Calculated properties

Crystal & System & Method & Remark & Result \\
\hline
reaction chd* → cyclo[CH2CHCHCHCHCH]* + H* on Ru(0001) precovered with 9.8 O per nm² & 1.02 nm² cell, chd: 1,3-cyclohexadiene & rev-vdW-DF2 & not checked against measurements; the layer rearranges into a higher form than its reference, and a lower one may exist; an adsorbed state may be short-lived & reaction energy (each species adsorbed separately) -0.27 eV \\
the reaction NH* + O* → OH* + N* on Mo(111) & - & rev-vdW-DF2 & not checked against measurements & reaction energy (each species adsorbed separately) 0.25 eV \\
amorphous SiO2 with 4.1 OH per nm² & reaction O-H* + SiH3Cl → O-SiH2Cl* + H2, 1.45 nm² cell & ωB97M-V//r2SCAN+rVV10 & not checked against measurements; one patch of a glass that a learned potential made; the slab has a lower form & reaction energy (from the separated reactants to the adsorbed products) -0.99 eV; reaction energy (from the separated reactants to the separated products) -0.94 eV; reaction energy (from the separated reactants to the separated products, with the surface annealed) -1.12 eV; desorption energy of the gaseous product 0.06 eV \\
the reaction Si3H8* → SiH3SiHSiH3* + H* on Ru/Si-terminated CsCl-type RuSi(110) & - & r2SCAN+rVV10//rev-vdW-DF2 & not checked against measurements; an adsorbate has partly split; a bond is so stretched that an adsorbate may be little more than its pieces & reaction energy (each species adsorbed separately) 0.32 eV \\
bare Si(100), with buckled dimers (p(2×2)) & reaction BCl3 → BCl2* + Cl* (dissociative adsorption), 1.18 nm² cell & r2SCAN+rVV10 & not checked against measurements & reaction energy (from the separated reactants to the product) -2.13 eV; reaction energy (from the separated reactants to the product, at the best site found) -2.40 eV \\
C–H bond cleavage in adsorbed cyclopentadienyl to give cyclo[CCHCHCHCH]* + H* on Al/Rh-terminated RhAl(110) & - & optB88-vdW//rev-vdW-DF2 & not checked against measurements & reaction energy (each species adsorbed separately) 0.44 eV \\
the reaction [CH3][N]1[SiH]2[N]([CH3])[C]12[CH3]* → cyclo[C(CH3)N(CH3)SiHN(CH3)]* on Ir(111) & - & RPBE//rev-vdW-DF2 & not checked against measurements; a pose with a barely broken bond is lower & reaction energy (each species adsorbed separately) -0.53 eV \\
reaction Ni(Me-amd)2* + H* → Ni(Me-amd)* + HMe-amd* on Ni-terminated δ-Ni2Si(100) (axes b < a < c) & HMe-amd: N,N'-dimethylacetamidine, Me-amd: N,N'-dimethylacetamidinate & optB88-vdW//rev-vdW-DF2 & this method puts whole depositions too far uphill & reaction energy (each species adsorbed separately) -0.36 eV \\
SiH2CH3_ads → SiHCH3_ads + H_ads on silicon-terminated NiSi2(111) & - & RPBE//rev-vdW-DF2 & not checked against measurements & reaction energy (each species adsorbed separately) 0.12 eV \\
clean AlN(10-10) & reaction In(CH3)3(g) → In(CH3)2* + CH3* (dissociative adsorption; In(CH3)2 goes to the N atom and CH3 to the Al atom) at two bonded surface atoms (bare Al and bare N), 1.23 nm² cell & RPBE//r2SCAN+rVV10 & not checked against measurements & reaction energy (from the separated reactants to the product) -1.25 eV \\
amorphous HfO2 with 6.7 OH/nm² & reaction [C4H9S]* + Hf(NEtMe)4 → NEtMe* + [C4H9S]Hf(NEtMe)3 (Hf(NEtMe)4 = tetrakis(ethylmethylamido)hafnium) at a full inhibitor layer of butanethiol (bound by BuSH + OH* → C4H9S* + H2O; 3.3 per nm²), less one molecule per cell,, surface cell area 1.19 nm² & rev-vdW-DF2//r2SCAN+rVV10 & not checked against measurements; one patch of a glass that a learned potential made; the separated products may be too high & reaction energy (from the separated reactants to the separated products) 1.27 eV \\
adsorbate-free W(110) & reaction W(CO)6 → W(CO)5* + CO* (dissociative adsorption), 1.13 nm² supercell & r2SCAN+rVV10 & not checked against measurements & reaction energy (from the separated reactants to the product) -5.96 eV \\